Calculated properties

Q: What does DFT (PBEsol) give for CdHg2Se3 in C2?
A: The volume per atom is 25 Å³/atom.